{"formula": "orthorhombic InAl₂NAs₂", "sg": "Imm2, No. 44", "case": "-2.25% isotropic strain within the (100) plane", "xc": "hybrid DFT (HSE06)", "volume per atom [A^3/atom]": 19.1}